Calculated properties

Compound; Space group; System; Theory; Remark; Result
cyclo[CCH2CH2CHCHCH2CH2CH] adsorbed on Ir(111) precovered with 3.9 O per nm²; -; 1.03 nm² cell; rev-vdW-DF2; -; "q_Bader(ads) -0.17 e; adsorption-induced work function shift Δφ -1.29 eV; top harmonic vibrational frequency of the adsorbed species 2989 cm^-1"
t-Hf0.5Zr0.5O2:Ga (P42/nmc) with 12.5% Ga on the cation sublattice and 3.12% charge-compensating V_O on the O sublattice; -; polar-phase (001) in-plane lattice, ε∥ = 0%, this phase in its lowest-energy epitaxial orientation, single quasirandom Hf14Zr14Ga4O62 supercell; r2SCAN+rVV10; "this method missed its lab check; the tetragonal cell is distorted, and is tetragonal only on average"; "mean static k value at fixed strain 27.1; clamped static out-of-plane κ for a fourfold axis lying in the film plane 27.9; minimum principal static dielectric constant (clamped, constant strain) 20.1; intermediate principal component of the static permittivity tensor (clamped) 27.9; greatest principal value of the static relative permittivity tensor at zero strain change 33.4"
β-Ga2O3; C2/m; Na on Ga's site, charge -1, spin 1/2, on the Ga site with 6 O at a mean 2.00 Å, about C1 symmetry, nucleus: Ga with 6 O at 1.94 to 2.05 Å, 2.05 Å from the atom with the most spin; PBEsol on HSE06 geometries; the isotropic part lacks core polarization; "⁶⁹Ga isotropic hyperfine coupling -42.4 MHz; b(⁶⁹Ga) (axial hf term, A∥ = a + 2b) -0.30 MHz"
cleavage of adsorbed Si3H8 into adsorbed SiH3SiH2SiH2 and one H adatom on the Si-terminated (021) face of TiSi2 in the C49 structure (lattice constants ordered a < c < b); -; -; rev-vdW-DF2; the barrier may be too low, as DFT didn't follow the whole path; "Si–H distance in the transition state, breaking bond 2.09 Å; TS imaginary mode frequency with a frozen slab (absolute value) 325 cm^-1; Bader charge on the adsorbate in the transition state (net) -0.92 e; change in forward activation energy on including zero-point energy -0.08 eV"
a-In-Zn-O (cation ratio In:Zn = 1:1); -; "In atom (bonded to 6 O; 3.31 Å from the defect) at interstitial H (charge +1; as a hydroxyl; nearest metals In at 2.5 Å, In at 2.6 Å, In at 2.9 Å, In at 3.2 Å and Zn at 3.2 Å)"; DFT (r2SCAN); "such values missed their lab check, which had only other elements; a learned potential made the glass; includes a lasting rearrangement of the glass; the sign means little, as η is near 1"; "C_Q(¹¹⁵In) -87 MHz; asymmetry ηQ of the quadrupole coupling tensor 0.98"
SiO2(101) (α-cristobalite, OSiMe3: 2.4 nm⁻², OH: 2.4 nm⁻²); -; "surface C atom (bonded to 3 H, and to Cl of the adsorbate; 0.4 Å below the adsorbate-free surface's top heavy atom) beside reacted ClF3 (split into CH3Cl (with CH3 from the slab, with no bond to the surface), CH3F (with CH3 from the slab, with no bond to the surface) and 2 × F (on Si)), areal coverage of 0.61 per square nanometer"; r2SCAN ΔSCF on r2SCAN+rVV10 geometries; "its lab check passed, but had no case like this; one of several forms of this termination; other products may be lower"; EB(C 1s) (adsorbate-free surface E_vac = 0, calibrated to one experimental line) 290.91 eV
free-standing α-PbO2-type (Pbcn) SnO2(100) slab with 8 cation layers; -; bare slab, Miller indices for a 4.7 × 5.7 × 5.2 Å cell; r2SCAN on r2SCAN+rVV10 geometries; not checked against measurements; "surface energy (mean of both faces) 1.9 J/m²; energy relative to bulk rutile (P42/mnm) 499.2 meV per cation; bulk energy of the corresponding polymorph with respect to rutile (P42/mnm) 50.4 meV per cation; absolute value of the vacuum-level discontinuity across the film 0.00 eV"
gas-phase reaction Cu(iPr-amd)2 + H2O → Cu(OH)(iPr-amd) + HiPr-amd; -; iPr-amd: N,N'-diisopropylacetamidinato; transition-state theory on r2SCAN-D4//ωB97M-V; "not checked against measurements; the saddle lies below the separated products; the reactants first form a complex; the barrier from the reactants' complex may be much higher"; "log10 of the reaction frequency per molecule (s⁻¹) in 100 Pa of co-reactant at 200 °C 6.5; log10 of the reaction frequency per molecule (s⁻¹) in 100 Pa of co-reactant at 300 °C 5.9; log10 of the reaction frequency per molecule (s⁻¹) in 100 Pa of co-reactant at 400 °C 5.3"
InGaZnO4; P2/m; N on O's site next to a vacancy of O, Ga and Zn ordered in rows, charge -1, on the O site with 2 Ga at 1.88 to 2.15 Å and 2 Zn at 1.97 Å and the O site with 2 Ga at 1.90 Å and 2 Zn at 1.99 to 2.34 Å, atom: N with 2 Ga at 1.86 to 1.90 Å and 2 Zn at 1.95 to 2.03 Å, part of the defect; r2SCAN ΔSCF; such values missed their lab check; "ΔEB(N 1s) relative to N_O (q = -1) 0.32 eV; initial-state term of ΔEB(N 1s) (reference: N on the O site, defect charge -1) 0.44 eV; core-hole screening contribution to the N 1s binding-energy shift with respect to substitutional N_O with charge -1 -0.12 eV"
dissociation of adsorbed CH3C(CH3)N into adsorbed CH3C(CH2)N and H on Ni(111); -; -; r2SCAN+rVV10//rev-vdW-DF2; not checked against measurements; reaction energy for separately adsorbed reactants and products 0.15 eV
acetic acid adsorbed on β-Si3N4(0001) with 6.0 NH2 and 6.0 NH per nm²; -; adsorbed as the whole molecule, 0.67 per square nanometre; r2SCAN+rVV10; -; "minimum H-bond length, adsorbate O-H···N (H···acceptor distance) 1.57 Å; largest change in d(O–H) from the free to the adsorbed molecule 0.079 Å; largest change in d(C–O) from the free to the adsorbed molecule -0.035 Å; largest change in d(C–H) from the free to the adsorbed molecule 0.009 Å"
gaseous Pt(PMe3); -; name: (trimethylphosphine)platinum; ωB97M-V without VV10//ωB97X-D3(BJ); not checked against measurements; static isotropic electronic polarizability α_iso 16.0 Å³
Ba5Ga5Pb; P-6m2; r2SCAN structure; PBEsol + Boltzmann transport with a constant mean free path; "the same calculation in r2SCAN missed its lab check; may not be converged"; "Hall carrier density at 295 K from the absolute value of the average Hall coefficient 0.575 ×10²² cm⁻³; Hall mobility per nm of mean free path at 295 K 2.93 cm2/V·s"
Al at the Ru(0001)/bcc Ta(110) coincidence interface; -; one solute per 0.76 nm² of interface, lattice-matched at 6:5 surface cells with a 19.5° twist, mismatch strain of 0.2% and -1.8% taken up by Ta; DFT (r2SCAN); "not checked against measurements; an idealized interface, with no sites tried inside the Ta; the conductor would break within itself first"; ΔE_seg at the Ta fracture surface, referenced to the substitutional solute in bulk Ru (< 0 favors segregation) 0.54 eV
gas-phase reaction [InCl2(NMe2)]2 → 2 InCl2(NMe2); -; -; PBE0-D3(BJ); not checked against measurements; "ΔH_diss(298 K) 242.0 kJ/mol; entropy change of the reaction at 298 K and 1 bar 224 J/(mol K)"
H-terminated Si(111) with one H per top-layer Si atom; -; etch step (*Si)Ge(OH)3 → *Si(OH) + Ge(OH)2(g) (Ge(OH)2 leaving), 1.15 nm² supercell; HSE06-D3(BJ)//r2SCAN+rVV10; r2SCAN+rVV10 missed its lab check on barriers; "activation barrier 1.17 eV; Ea,rev (from the adsorbed products) 1.03 eV"
gas-phase reaction Pt(MeCp)Me3 + HF → Pt(MeCp)Me2F + CH4; -; -; CCSD(T)//PBE0-D3(BJ); not checked against measurements; ΔrH(298 K) 16.9 kJ/mol
ZrCu2P2; P-3m1; r2SCAN structure; LAK; -; "ballistic-limit conductance per cross-sectional area, current crossing the (0001) plane 0.198 ×10¹⁵ S/m²; ballistic-limit conductance per cross-sectional area, current crossing the (10-10) plane 0.145 ×10¹⁵ S/m²; ballistic-limit conductance per cross-sectional area, current crossing the (11-20) plane 0.142 ×10¹⁵ S/m²; ballistic-limit conductance per cross-sectional area, current crossing the (10-11) plane 0.157 ×10¹⁵ S/m²"
reaction Al(CH3CH(CH2)CH3)2(dmap)* → Al(CH3CH(CH2)CH3)(dmap)* + CH3CH(CH2)CH3* on Al-terminated θ-CuAl2(001); -; dmap: 1-dimethylamino-2-propoxide; harmonic transition-state theory on RPBE//rev-vdW-DF2; the reactant is unbound in this method, so this means little; "log10(kf/s⁻¹) at 200 °C 3.5; log10(kf/s⁻¹) at 300 °C 5.1; log10(kf/s⁻¹) at 400 °C 6.2"
gas-phase reaction TaCl3 → TaCl2 + Cl; -; -; a collision-limit estimate on CCSD(T)//PBE0-D3(BJ) with Lindemann falloff; "not checked against measurements; a ground state's spin is unsure; the products need a change of spin"; log10 of the upper limit to the rate constant in s⁻¹ at 300 °C in 100 Pa of N2 -27.9
Ag single atom on a free-standing 1H-TaS2 monolayer with a single O-for-S substitution in the top S layer; -; at the energy maximum along the penetration reaction coordinate; rev-vdW-DF2; -; distortion energy of the sheet 3.94 eV
gas-phase bond fission of HfF2(NH2) yielding HfF(NH2) + F; -; -; CCSD(T)//ωB97X-D3(BJ); "not checked against measurements; the spin-orbit correction may lower a closed shell slightly too much"; D_0 6.60 eV
bilayer of MoSSe (S-Mo-Se from the bottom) in AbA CaC stacking; -; stacking notation starts at the bottom, capitals mark anions; optB86b-vdW; not checked against measurements; "E_VBM − E_vac (top side) -4.654 eV; CB edge position vs. top vacuum level -3.787 eV"
gaseous Nb(OH); -; name: hydroxoniobium; ωB97X-D3(BJ); -; distance between the niobium and oxygen atoms 1.908 Å